Task: estimate the r2SCAN result for Co4NiSi10 in I4/mmm.
Answer: N(E) within ~0.4 eV of E_F 0.277 states/eV per atom

Task: estimate the optB88-vdW result for Bi_Sn (site 2 of 3) in Sn3Ge4Se2Te5 in Cm, #8 (1 in every 9 substituted) (remark: doubtful: it includes the strain energy of another functional's geometry).
Answer: energy of substitution 0.75 eV